a-InGaZnO4, O atom (neighbours Zn at 1.85 Å (which has 3 O), Zn at 1.97 Å (5 O), In at 2.09 Å (5 O); 2.97 Å from the defect) at an O vacancy (charge +2; the missing O was bonded to 2 In, 1 Ga and 1 Zn; nearest metals Zn at 2.5 Å, In at 2.5 Å, Ga at 2.7 Å, In at 2.8 Å and Zn at 3.1 Å) by r2SCAN meta-GGA (remark: not checked against measurements; a learned potential made the glass; without the cell's charged background, about 0.2 eV higher per unit of positive charge; with the core hole its sign may differ) → initial-state ΔBE(O 1s) vs. the O mean in the defect-free film -0.14 eV, initial-state ΔBE(O 1s) vs. the same atom without the defect 0.54 eV